DFT results

Crystal	Symmetry	Case	Method	Remark	Magnetic moment per atom [μB per atom]
rhombohedral IrCo4Ni2	R3m	-	r2SCAN	-	1.35
tetragonal Fe4Pt4Ni5	I4/m	-	PBEsol	-	1.26
tetragonal Fe13Co3	P4/mmm	-	LDA	-	2.26
cubic Cs2UBr6	Fm-3m	-	HSE06	-	0.22
monoclinic MnFe5Ni6	C2/m	(1 0 0)-oriented surface, 6.1 Å thick film	PBEsol	-	1.67
FeCo5	Cmmm	(010) surface, 5.3 Å film	HSE06	-	2.13
Ti3RhPt2	-	slab model of the (110) surface, ~8 Å thick ({110} of the parent tetragonal lattice), outermost Pt replaced by Pd	HSE06	doubtful	0.53
monoclinic BaAgVTe3	P21/m	(0 0 1)-oriented surface, 9.5 Å thick film	r2SCAN	-	0.33
λ-MnO2	-	(0 0 1)-oriented surface, 8.0 Å thick film	vdW-DF2	not the ground state	0.99
monoclinic VFe2Pt2	C2/m	(1 1 0)-oriented surface, 9.5 Å thick film	PBEsol	doubtful	0.82
cubic ordered NpAs0.75P0.25	Im-3m	-	HSE06	-	1.97
tetragonal La2Cr2CSi2	I4/mmm	(1 0 0)-oriented surface, 9.9 Å thick film	r2SCAN	doubtful	0.53